crystal  symmetry  functional  result
tetragonal CsBC4N4  I4_1/a  r2SCAN shifted to the HSE06 gap  static refractive index n(0) 1.54; optical dielectric constant 2.37; real refractive index (589 nm) 1.55; zero-frequency electronic birefringence Δn(0) 0.014; double refraction for 589 nm light 0.015; Abbe value 50
rhombohedral LaMo6Se8  R-3  r2SCAN meta-GGA  magnitude of the Mo quadrupole coupling constant 1.71 MHz; highest ν_NQR(Mo) 0.490 MHz